DFT results

Rb2AsCl5 (space group I4mm) was studied in hybrid DFT (HSE06), where its calculated minimum direct energy gap equals 4.35 eV and its calculated E_gap with SO coupling equals 4.09 eV.

C14H11N2NdO11 (space group P-1) was studied in r2SCAN+rVV10 (remark: 4f levels left out), where its calculated minimum direct energy gap equals 3.00 eV.

Within hybrid DFT (HSE06), C7H8BrNO2S (space group P21/c) is found to have a calculated minimum direct energy gap of 4.82 eV and a calculated E_gap with SO coupling of 4.80 eV.

Cs3RbK2Bi2 (space group P3m1) was studied in r2SCAN+rVV10, where its calculated minimum direct energy gap equals 0.42 eV and its calculated E_gap with SO coupling equals 0.00 eV.

ZrSnSe3S (space group Pmn21) was studied in hybrid DFT (HSE06), where its calculated minimum direct energy gap equals 0.67 eV, its calculated E_gap with SO coupling equals 0.13 eV and its calculated minimum direct band gap with spin-orbit coupling equals 0.58 eV.

Within hybrid DFT (HSE06), Eu3V2O3S4 (space group P63) is found to have a calculated minimum direct energy gap of 0.67 eV.

Within r2SCAN+rVV10, C24H26N6O4 (space group P-1) is found to have a calculated minimum direct energy gap of 3.29 eV.

Within hybrid DFT (HSE06), KYCuBr5 (space group C2/c) is found to have a calculated minimum direct energy gap of 3.63 eV and a calculated E_gap with SO coupling of 3.61 eV.

KLiPa2Se5 (space group I4/mcm) was studied in hybrid DFT (HSE06), where its calculated minimum direct energy gap equals 0.75 eV.

Within hybrid DFT (HSE06), C6H5IN2O2 (space group P-1) is found to have a calculated minimum direct energy gap of 2.38 eV, a calculated E_gap with SO coupling of 2.31 eV and a calculated minimum direct band gap with spin-orbit coupling of 2.37 eV.

HgP2 (space group Pna21) was studied in hybrid DFT (HSE06), where its calculated minimum direct energy gap equals 2.04 eV, its calculated E_gap with SO coupling equals 1.93 eV and its calculated minimum direct band gap with spin-orbit coupling equals 2.05 eV.

CsLiSnCl6 (space group P312) was studied in hybrid DFT (HSE06), where its calculated minimum direct energy gap equals 4.52 eV, its calculated E_gap with SO coupling equals 4.46 eV and its calculated minimum direct band gap with spin-orbit coupling equals 4.49 eV.

AuI (gold monoiodide) (space group Cmme) was studied in hybrid DFT (HSE06), where its calculated minimum direct energy gap equals 2.73 eV, its calculated E_gap with SO coupling equals 1.67 eV and its calculated minimum direct band gap with spin-orbit coupling equals 2.50 eV.

BaAgScSe2S (space group Cmcm) was studied in hybrid DFT (HSE06), where its calculated minimum direct energy gap equals 2.19 eV and its calculated E_gap with SO coupling equals 1.82 eV.

CsK2Mo3F12 (space group R-3m) was studied in hybrid DFT (HSE06), where its calculated minimum direct energy gap equals 3.54 eV.

Within hybrid DFT (HSE06), Gd4Te3Se4 (space group C2/m) is found to have a calculated minimum direct energy gap of 2.22 eV and a calculated E_gap with SO coupling of 2.04 eV.